Crystal  Space group  Method  Intensity reflection coefficient at 450 nm [%]  Intensity reflection coefficient at 550 nm [%]  Intensity reflection coefficient at 633 nm [%]  Intensity reflection coefficient at 650 nm [%]
ZnIr2Ta  #47  r2SCAN meta-GGA  50  51  53  53
Y6Sn2SbTe3  C2/m  r2SCAN+rVV10  35  36  38  38
AlCu6Ca12  #204  r2SCAN meta-GGA  52  68  64  63
Ni3CaGe2  #194  r2SCAN meta-GGA  40  50  56  57
ZnAuAg6  #38  r2SCAN meta-GGA  84  89  90  90
AgSeF6  Fm-3m  r2SCAN meta-GGA  0.0  40  81  73
RuNi4Zr  #216  r2SCAN meta-GGA  59  60  57  58
Ga4IrRh2Ru  #166  r2SCAN meta-GGA  47  48  48  48
Y5ZrPt6  Immm  r2SCAN meta-GGA  35  49  51  52
Al3CuZr12  #123  r2SCAN meta-GGA  56  56  59  60
ZnAgCuHf  #216  r2SCAN meta-GGA  36  39  59  60
Pd3Ni2Ti  #65  r2SCAN meta-GGA  65  65  63  63
Mo8Zr3Sc  #160  r2SCAN meta-GGA  62  66  65  65
Zn4AuCu5  #123  r2SCAN meta-GGA  44  79  91  92
Ru3CoZr4  #123  r2SCAN meta-GGA  49  49  51  52
Zn2Pt2Ba  #139  r2SCAN meta-GGA  47  46  48  49
V4C2AsS  #187  r2SCAN meta-GGA  41  52  52  52
BaK3Rb2Br6  #12  r2SCAN+rVV10  4  4  4  4
In4Pt4Pd5  #87  r2SCAN meta-GGA  52  56  61  62
Pt3Sc2Ge2  #55  r2SCAN meta-GGA  46  51  53  53
SnGaLa6  #123  r2SCAN meta-GGA  59  64  64  64
Co4MnY  #216  r2SCAN meta-GGA  57  61  62  62
GaRhNiCa2  #44  r2SCAN meta-GGA  50  51  50  50
In4Mg2CaBa  #166  r2SCAN meta-GGA  64  69  65  64